Calculated properties

Compound & Space group & System & Functional & Result & observed \\
\hline
InPbSb & P6$_{3}$mc & - & MACE-MPA-0 (machine-learned potential) & volume 32.8 A^3/atom & - \\
LiSbSr & P6$_{3}$/mmc & - & PBEsol & lowest q = 0 optical phonon frequency ν$_{opt}$ (minus sign if imaginary) 70.67 cm⁻¹ & - \\
AlCuS$_{2}$ & R$\bar{3}$m & constrained to the ScCuS$_{2}$ lattice & r2SCAN & directionally averaged hole effective mass (harmonic mean) 0.916 m_e & unstrained AlCuS2 (I-42d): hole mass = 1.1 m_e (single crystal, heavy holes, topmost valence band V1, from exciton translation mass 1.0-1.3, exciton reflectivity analysis) \\
Ir2CoPdSi2 & P3m1 & on the lattice of Ir2CoNiSi2 & PBEsol & calculated E$_{gap}$ 0.00 eV & - \\